* SrRh₃Zn₂ (space group P6/mmm, hexagonal): r²SCAN density of electronic states g(E) within roughly 0.4 eV on either side of the Fermi level 0.974 states/eV per atom, shear modulus (VRH average) 53.01 GPa, E_Hill 139.6 GPa, second-order elastic constant C11 180.4 GPa, second-order elastic constant C12 94.44 GPa, second-order elastic constant C13 91.94 GPa
* IrPTe (space group P213), (001) surface, 15.1 Å film: GGA-PBEsol valence band maximum below the vacuum level 4.98 eV